Calculated properties

zinc-blende GaP in F4̄3m, #216, Cr atom occupying a Ga lattice site, charge -2, spin 5/2, about Td symmetry, nucleus: Ga with 4 P at 2.31 to 2.38 Å, 3.83 Å from the atom with the most spin, mean of 12 alike by DD-PBE0 on HSE06 geometries (remark: the isotropic part lacks core polarization) → isotropic ⁶⁹Ga hyperfine coupling a 38.2 MHz, axial ⁶⁹Ga hyperfine coupling b (A∥ = a + 2b) 0.60 MHz